Calculations on neutral Mg_Cu in Mg4AuCu [I422] (48 atoms/cell) with optB88-vdW yield a DOS within ~0.4 eV of E_F of 0.350 states/eV per atom.
Calculations on neutral N_i in La8SiSb5 [I-4] (28 atoms/cell) with r²SCAN yield a DOS within ~0.4 eV of E_F of 0.765 states/eV per atom.